DFT results

NaAgSe (space group P4/nmm), neutral Li interstitial, 24-atom cell, from the pure elements by PET-MAD-S 1.6 (machine-learned potential) => E_f -0.28 eV
zinc metasilicate (ZnSiO3) (space group C2/m, #12), neutral Zn-site vacancy (V(Zn)), 30-atom cell, μ_i = μ_i(pure element) by DFT (PBE) => E_f 4.63 eV
yttrium niobate (YNbO4) (space group P2/c, #13), neutral Li interstitial (Li(i)), 24-atom cell, μ_i = μ_i(pure element) by WC (remark: doubtful: it includes the strain energy of another functional's geometry) => E_f 0.68 eV
CdZnTe2 (space group I-42d, #122), neutral Zn-site vacancy (V(Zn)), 32-atom cell, μ_i = μ_i(pure element) by optB88-vdW (remark: doubtful: it includes the strain energy of another functional's geometry) => E_f 1.77 eV
Ge2Si3 (space group R-3m, #166), neutral Ge-site vacancy (V(Ge)) (site 2 of 2), 30-atom supercell, Si-rich conditions by rSCAN (remark: doubtful: it includes the strain energy of another functional's geometry) => E_f 3.59 eV
H2P2ZrO6, neutral H-site vacancy (V(H)) in a sheet, 33-atom cell, μ_i = μ_i(pure element) by MACE-MPA-0 (machine-learned potential) => E_f 1.76 eV
LiB2C4 (space group Amm2), neutral C vacancy (site 1 of 3), 28-atom cell, from the pure elements by DFT (PBEsol) => E_f 2.17 eV
Ga3Al3P4As2 (space group Pmm2), neutral H interstitial, 24-atom cell, from the pure elements by PET-MAD-S 1.6 (machine-learned potential) => E_f 1.36 eV
WMoTe4 (space group Pm), neutral Te-on-Mo antisite (site 2 of 2), 24-atom cell, from the pure elements by vdW-DF-C09 (remark: doubtful: it includes the strain energy of another functional's geometry) => E_f 2.07 eV
RuGe (space group Pm-3m, #221), neutral O interstitial (O(i)), 32-atom supercell, Ru-rich conditions by vdW-DF (remark: doubtful: it includes the strain energy of another functional's geometry) => E_f 2.42 eV
full-Heusler AlFeCo2, neutral Co on the Al site (Co(Al)), 32-atom cell, μ_i = μ_i(pure element) by DFT (PBEsol) => E_f 1.80 eV
Mo4S4Se3Te (space group P3m1), neutral Mo vacancy (site 3 of 4), 36-atom cell, from the pure elements by DFT-LDA (remark: doubtful: it includes the strain energy of another functional's geometry) => E_f 5.87 eV
WMoO6 (space group P4mm), neutral O vacancy (next to 1 Mo), 32-atom cell, from the pure elements by DFT (PBEsol) => E_f 2.89 eV
Sb2Se2Te (space group R3m), neutral Te vacancy, under +2% of biaxial strain in the (0001) plane, 35-atom cell, from the pure elements by PET-OMat-S+D3(BJ) (machine-learned potential) => E_f 1.67 eV
BP (space group I-4m2), neutral B vacancy, under +1.6% of biaxial strain in the (001) plane, 32-atom cell, P-rich by DFT (PBE) => E_f 3.05 eV
ZnMg3O4 (space group Pmm2, #25), neutral O-site vacancy (V(O)) (site 2 of 4), +0.75% biaxial strain in the (010) plane (hexagonal {0001}), 32-atom supercell, referenced to the pure elements by DFT (PBEsol) => E_f 5.11 eV
NbTiC2 (space group R-3m, #166), neutral Ti-site vacancy (V(Ti)), 28-atom cell, μ_i = μ_i(pure element) by DFT (r2SCAN) (remark: doubtful: it includes the strain energy of another functional's geometry) => E_f 6.68 eV
Al5Rh4Ir (space group P4/m, #83), neutral Ir on the Rh site (Ir(Rh)), 30-atom cell, μ_i = μ_i(pure element) by DFT (PBE) (remark: doubtful: it includes the strain energy of another functional's geometry) => E_f 0.12 eV
Cd6SSe5 (space group R3), neutral S-on-Se antisite (site 2 of 3), 24-atom cell, from the pure elements by DFT (r2SCAN) => E_f -0.08 eV
Ge2STe (space group R3m, #160), neutral S-site vacancy (V(S)), 28-atom cell, μ_i = μ_i(pure element) by DFT-LDA (remark: doubtful: it includes the strain energy of another functional's geometry) => E_f 2.71 eV
NaBiF2Br2 (space group P4mm), neutral Na vacancy, under +2% of biaxial strain in the (001) plane, 24-atom cell, from the pure elements by DFT-LDA (remark: doubtful: it includes the strain energy of another functional's geometry) => E_f 4.83 eV
cubic cadmium(II) fluoride, neutral F-site vacancy (V(F)), 24-atom supercell, Cd-rich conditions by PBE+D3 (remark: doubtful) => E_f 0.68 eV
ScFeGe (space group P31m), neutral Ge vacancy (next to 3 Fe and 6 Sc), 27-atom cell, from the pure elements by DFT (PBE) => E_f 3.11 eV
PtSnTe4 (space group P2/m, #10), neutral C interstitial (C(i)), 24-atom cell, μ_i = μ_i(pure element) by MACE-MPA-0 (machine-learned potential) => E_f 3.38 eV
Al4Au4TaBa (space group P4mm, #99), neutral Au on the Al site (Au(Al)) (site 2 of 3), 30-atom cell, μ_i = μ_i(pure element) by vdW-DF-C09 (remark: doubtful: it includes the strain energy of another functional's geometry) => E_f 0.52 eV
Ge3Si (space group P3m1), neutral Cu interstitial, 36-atom cell, Ge-rich by SCAN (remark: doubtful: it includes the strain energy of another functional's geometry) => E_f 1.52 eV
MgZnO2 (space group P3m1), neutral Zn vacancy, 36-atom cell, from the pure elements by SevenNet-0 (machine-learned potential) => E_f 5.29 eV
Li2ZnOSe (space group P4/mmm), neutral Zn-on-Li antisite, 40-atom cell, from the pure elements by DFT (PBE) => E_f 2.04 eV
HfTaN2 (space group P-6m2), neutral Hf-on-Ta antisite, 36-atom cell, from the pure elements by DFT (PBE) (remark: doubtful) => E_f -1.31 eV
AlIn2As3 (space group I-4m2, #119), neutral As on the Al site (As(Al)), 30-atom cell, μ_i = μ_i(pure element) by DFT (PBEsol) (remark: doubtful) => E_f 1.91 eV
K3ClI2 (space group C2/m, #12), neutral Cl-site vacancy (V(Cl)), (11-20) biaxial strain ε = +2.4% (indexed on the ordered crystal's axes), 24 atoms per cell, elemental reference states by MACE-MPA-0 (machine-learned potential) (remark: doubtful) => E_f 3.99 eV
NbTa5N6 (space group Pmm2, #25), neutral N-site vacancy (V(N)) (site 3 of 4), 24-atom cell, μ_i = μ_i(pure element) by rev-vdW-DF2 (remark: doubtful: it includes the strain energy of another functional's geometry) => E_f 5.19 eV